Computed values

A C atom (bonded to O and Ru; one of 3 alike) of gaseous tricarbonyl(1,3-cyclohexadiene)ruthenium (Ru(chd)(CO)3) (molecule in isolation) was studied in HSE06 ΔSCF on r2SCAN+rVV10 geometries (remark: its lab check passed, but lacked some of these elements), where its C 1s core-electron binding energy (CEBE) relative to vacuum after calibration to a single measured line equals 293.46 eV and its ΔBE(C 1s) vs. gas-phase CH4 (reference C bonded to 4 H) equals 2.62 eV.

Within ωB97M-V//ωB97X-D3(BJ), the gas-phase ligand exchange MoO2I2 + SiH2Cl2 → MoH(O)2I + SiHCl2I (remark: not checked against measurements) is found to have an activation enthalpy at 298 K relative to the separated reactants on the singlet surface of 105.9 kJ/mol.